{"compound": "Hf₀.₅Zr₀.₅O₂ (polar orthorhombic Pca2₁) doped with Ga on 6.25% of the cation sublattice and charge-balanced by vacancies on 1.56% of O sites", "system": "(111) film at +2% biaxial strain, one quasi-random Hf15Zr15Ga2O63 cell", "method": "r2SCAN+rVV10", "effective coordination number of Ga": 5.1, "mean bond length of gallium atoms [Å]": 1.979, "effective coordination number of Hf": 6.5, "mean bond length of hafnium atoms [Å]": 2.132, "effective coordination number of Zr": 6.4, "mean bond length of zirconium atoms [Å]": 2.142}
{"compound": "baddeleyite (zirconium dioxide)", "system": "substitutional Os on the Zr site, net spin 1 μB at charge -3 and 0 μB at charge -4, in a metastable form at charge -3", "method": "hybrid DFT (HSE06)", "remark": "one charge is never the lowest (negative U)", "(3-/4-) transition level above the valence band [eV]": 4.15, "(3-/4-) transition level below the conduction band [eV]": 1.14}